Simulation summary

hexagonal gallium(III) nitride, Vac_Ga-B_Ga associate, charge 0, spin 3/2, about C1 symmetry, nucleus: N with 3 Ga at 1.92 to 1.93 Å, 3.61 Å from the atom with the most spin
functional: r2SCAN on HSE06 geometries
remark: in a test radical the isotropic part was over 25% off the all-electron value
¹⁴N isotropic hyperfine coupling constant: 19.2 MHz
dipolar hyperfine coupling T of ¹⁴N (A∥ = A_iso + 2T): 11.7 MHz

beta-silicon nitride, Al_Si defect, charge 0, spin 1/2, about Cs symmetry, nucleus: N with 3 Si at 1.74 to 1.76 Å, 2.82 Å from the atom with the most spin, mean of 2 alike
functional: r2SCAN on HSE06 geometries
remark: in a test radical the isotropic part was over 25% off the all-electron value
¹⁴N isotropic hyperfine coupling constant: 9.04 MHz
dipolar hyperfine coupling T of ¹⁴N (A∥ = A_iso + 2T): 6.41 MHz

wurtzite aluminum nitride (space group P6_3mc, no. 186), O_i defect, charge -1, spin 1/2, about Cs symmetry, nucleus: N with 4 Al at 1.77 to 2.05 Å and 1 O at 2.03 Å, with the most spin
functional: DD-PBE0 on HSE06 geometries
remark: this charge is never the stable one
¹⁴N isotropic hyperfine coupling constant: 21.6 MHz
dipolar hyperfine coupling T of ¹⁴N (A∥ = A_iso + 2T): 32.2 MHz
CQ(¹⁴N): 3.85 MHz
N↑ − N↓ in the atom's Voronoi cell: 0.588 electrons

sinoite (disilicon dinitride oxide), Vac_Si-Vac_O associate, charge -1, spin 1/2, about C1 symmetry, nucleus: N with 2 Si at 1.69 Å, with the most spin
functional: PBEsol on HSE06 geometries
¹⁴N isotropic hyperfine coupling constant: 38.1 MHz
dipolar hyperfine coupling T of ¹⁴N (A∥ = A_iso + 2T): 28.8 MHz
CQ(¹⁴N): 3.79 MHz
N↑ − N↓ in the atom's Voronoi cell: 0.621 electrons